At the transition-state theory on optB88-vdW//r2SCAN+rVV10 level, Mo(CO)6 adsorbed on a full inhibitor layer of 1-octanethiol (bound by OctSH → C8H17S* + ½ H2; 5.9 per nm²) on bare Mo(110) (1.54 nm² cell) (remark: not checked against measurements; with estimated vibrations) shows a lg(k_des/s⁻¹), molecular desorption, T = 150 °C of 11.9 and a lg(k_des/s⁻¹), molecular desorption, T = 250 °C of 12.8.
At the transition-state theory on optB88-vdW//r2SCAN+rVV10 level, tetrakis(tert-butoxo)hafnium adsorbed on a full inhibitor layer of butanethiol (bound by BuSH → C4H9S* + ½ H2; 5.7 per nm²), less one molecule per cell, on bare Ru(0001) (1.57 nm² cell) (remark: not checked against measurements; with estimated vibrations) shows a lg(k_des/s⁻¹), molecular desorption, T = 150 °C of 8.6, a lg(k_des/s⁻¹), molecular desorption, T = 250 °C of 10.9 and a lg(k_des/s⁻¹), molecular desorption, T = 350 °C of 12.5.
At the transition-state theory on HSE06-D3(BJ)//r2SCAN+rVV10 level, Ge2H6 adsorbed on H-terminated Si(100)-(2×1), one H per surface dimer atom (lateral cell area: 1.18 nm²) (remark: not checked against measurements) shows a lg(k_des/s⁻¹), molecular desorption, T = 150 °C of 10.6, a lg(k_des/s⁻¹), molecular desorption, T = 250 °C of 11.6, a lg(k_des/s⁻¹), molecular desorption, T = 350 °C of 12.3 and a lg(k_des/s⁻¹), molecular desorption, T = 450 °C of 12.8.
At the transition-state theory on rev-vdW-DF2//r2SCAN+rVV10 level, tetrakis(dimethylamido)hafnium adsorbed on a full inhibitor layer of acetylacetone (enol) (bound by Hacac + OH* → C5H7O2* + H2O; 3.3 per nm²) on amorphous HfO2 with 6.7 OH per nm² (1.19 nm² cell) (remark: not checked against measurements; one patch of a glass that a learned potential made; with estimated vibrations) shows a lg(k_des/s⁻¹), molecular desorption, T = 150 °C of 12.9.